Computed values

Rh2Pt4GeSi [Cm]
functional: r²SCAN
modulus of rigidity (G): 62 GPa
Young's modulus: 170 GPa